Calculations on the band of the Si-O stretch of OH bonded to Si (mixed with the bend of OH bonded to Si; motion of the slab's own bonds; 6 modes per cell) at the reacting site before the step La-O-H* + HfCl4 → La-O-HfCl3* + HCl (earlier: LaCp3 binds at O-H and loses Cp as CpH, then H2O replaces the grafted group's Cp with OH, releasing CpH (twice)) on Q³ α-cristobalite SiO2(101) surface (4.9 SiOH nm⁻²) (simulation cell of 1.6 nm²) with DFT (PBEsol) (remark: not checked against measurements; other bonds also changed, which the equation doesn't show) yield an out-of-plane IR intensity per cell of 430 km/mol.

With rev-vdW-DF2, we obtain for the band of the Si-B stretch of BH2 bonded to Si (one mode per cell) at the reacting site after the step BH3(g) → BH2* + H* (at an adatom and the nearest rest atom (bare Si and bare Si)) on bare Si(111)-2×2 with adatoms (simulation cell of 1.5 nm²) (remark: not checked against measurements; the product may have lower forms) an out-of-plane IR intensity per cell of 1.4 km/mol.

Calculations on the band of the Si-O stretch of OH bonded to Si (3 modes per cell) at the reacting site before the step O-H* + HfCl4 → O-HfCl3* + HCl on (0001)-oriented β-Si3N4 with 6.0 OH and 6.0 NH surface species per nm² (simulation cell of 1.5 nm²) with rev-vdW-DF2 (remark: not checked against measurements) yield an out-of-plane IR intensity per cell of 96 km/mol.

Calculations on the band of the antisymmetric C-H stretch of CH3 bonded to Si (3 modes per cell) at the reacting site after the step SiMe3* → SiMe2* + Me* (earlier: SiMe3(NMe2) dissociates at its bond to NMe2) on bare Ru(0001) surface (simulation cell of 1.0 nm²) with rev-vdW-DF2 (remark: not checked against measurements; the product may have lower forms) yield an out-of-plane IR intensity per cell of 1.7 km/mol.

Calculations on the band of the bend of OH bonded to two Hf (the highest in wavenumber of 7 such; one mode per cell) at the reacting site after the step O-HfCl3* + H2O → O-HfCl2(OH)* + HCl (earlier: HfCl4 binds at O-H and loses Cl as HCl) on a-HfO2 (6.7 OH/nm²) (simulation cell of 1.2 nm²) with DFT (PBEsol) (remark: not checked against measurements; one small patch, and a learned potential made the glass; the product may have lower forms; rough, from few k-points) yield a per-cell infrared absorption intensity summed over x and y in the surface plane of 210 km/mol.

Calculations on the band of the Ge-H stretch of GeH bonded to three Si (one mode per cell) at the reacting site after the step Si-H* + MoO2Cl2 → Si-MoO2Cl* + HCl on hydrogen-covered (100) face of Si0.5Ge0.5 (2×1 phase, one H bound to each dimer atom) (simulation cell of 1.2 nm²) with rev-vdW-DF2 (remark: not checked against measurements; one random arrangement of the alloy; the product may have lower forms) yield an out-of-plane IR intensity per cell of 7.4 km/mol.

Calculations on the band of the Ge-O stretch of OH bonded to Ge (2 modes per cell) at the reacting site after the step O-H* + MoO2Cl2 → O-MoO2Cl* + HCl on Ge(100)-(2×1) with 0.5 ML OH and 0.5 ML H (one of each on every dimer, OH all on one side of the row) (simulation cell of 1.3 nm²) with r2SCAN+rVV10 (remark: not checked against measurements; the product may have lower forms) yield an out-of-plane IR intensity per cell of 31 km/mol.

With rev-vdW-DF2, we obtain for the band of the antisymmetric Cu-N stretch of N bonded to two C and two Cu (mixed with the skeletal bend at N bonded to two C and two Cu; one mode per cell) at the reacting site after the step SiMe3(NMe2) → SiMe3* + NMe2* on bare Cu(110) surface (simulation cell of 1.1 nm²) (remark: not checked against measurements; the product may have lower forms) an out-of-plane IR intensity per cell of 0.0 km/mol.

With r2SCAN+rVV10, we obtain for the band of the O-H stretch of hydrogen-bonded OH bonded to In and Zr (one mode per cell) at the reacting site before the step O-ZrCl3* + H2O → O-ZrCl2(OH)* + HCl (earlier: ZrCl4 binds at O-H and loses Cl as HCl) on amorphous InGaZnO4 with 6.9 OH per nm² (1.2 nm² cell) (remark: not checked against measurements; one small patch, and a learned potential made the glass; other bonds also changed, which the equation doesn't show) an out-of-plane IR intensity per cell of 450 km/mol.